Calculated properties

## ordered LiGe0.5Si0.5S2 in Pmn21
r2SCAN+SOC results
r2SCAN band gap with spin-orbit coupling: 2.00 eV

## Na6(SO4)2ClF in Fm-3m
r2SCAN+SOC results
r2SCAN band gap with spin-orbit coupling: 5.62 eV

## La8MgHf4O20 in Pm
r2SCAN+SOC results
r2SCAN band gap with spin-orbit coupling: 1.11 eV

## ordered CdSnAs1.5P0.5 in C2
r2SCAN+SOC results
r2SCAN band gap with spin-orbit coupling: 0.15 eV

## KCdScCl6 in P-31c
r2SCAN+SOC results
r2SCAN band gap with spin-orbit coupling: 4.19 eV

## monoclinic rubidium dihydrogen phosphate in P21/c
r2SCAN+SOC results
r2SCAN band gap with spin-orbit coupling: 5.99 eV

## C8H8OS2 in P21
r2SCAN+SOC results
r2SCAN band gap with spin-orbit coupling: 3.70 eV

## triclinic stannous pyrophosphate
r2SCAN+SOC results
r2SCAN band gap with spin-orbit coupling: 3.76 eV

## LaGaO2S in P4mm
r2SCAN+SOC results
r2SCAN band gap with spin-orbit coupling: 1.77 eV

## Zn2(SO3)(SO4) in P-1
r2SCAN+SOC results
r2SCAN band gap with spin-orbit coupling: 4.11 eV

## Li2CaTa2O7 in Cmcm
r2SCAN+SOC results
r2SCAN band gap with spin-orbit coupling: 3.12 eV

## C10H24Ga2I6P2 in P-1
r2SCAN+SOC results
r2SCAN band gap with spin-orbit coupling: 3.44 eV

## ilmenite-type MgSnO3 in R-3
r2SCAN+SOC results
r2SCAN band gap with spin-orbit coupling: 3.54 eV
measured: MgSnO3 (phase not stated): optical gap = 3.38 eV (film, direct allowed, spray-deposited from 1:1 Mg:Sn solution, annealed at 500 C, Tauc plot)

## ordered AgBSe1.5S0.5 in C2
r2SCAN+SOC results
r2SCAN band gap with spin-orbit coupling: 2.04 eV

## Ca3In2As4 in C2/c
r2SCAN+SOC results
r2SCAN band gap with spin-orbit coupling: 1.12 eV

## RbCeAgSe3 in Cmcm
r2SCAN+SOC results
r2SCAN band gap with spin-orbit coupling: 0.77 eV

## ordered CsLaTe0.5S1.5 in P3m1
r2SCAN+SOC results
r2SCAN band gap with spin-orbit coupling: 1.59 eV

## TiPtSi in F-43m
r2SCAN+SOC results
r2SCAN band gap with spin-orbit coupling: 0.94 eV

## CaZnGe2O6 in C2/c
r2SCAN+SOC results
r2SCAN band gap with spin-orbit coupling: 3.66 eV

## ordered Ba0.5Sr0.5SO4 in P-3m1
r2SCAN+SOC results
r2SCAN band gap with spin-orbit coupling: 5.64 eV

## C15H17N3O3S in P-1
r2SCAN+SOC results
r2SCAN band gap with spin-orbit coupling: 2.09 eV

## Zn2SiO4-III in Pnma
r2SCAN+SOC results
r2SCAN band gap with spin-orbit coupling: 3.37 eV
measured: Zn2SiO4 (willemite, R-3): band gap = 5.4 eV

## Rb2CuBr3 in Pnma
r2SCAN+SOC results
r2SCAN band gap with spin-orbit coupling: 2.37 eV

## hydrogen selenide in Pbcm
r2SCAN+SOC results
r2SCAN band gap with spin-orbit coupling: 4.07 eV